rutile TiO2 with 4 interstitial H and 1 Ti vacancy in 16 formula units (lowest arrangement found, stress-free, space group P1) was studied in r²SCAN+rVV10 (remark: not checked against measurements; the rutile cell can't hold a distortion that may lower it), where its length of the shortest bond to any hydrogen atom equals 0.974 Å and its H effective coordination number equals 1.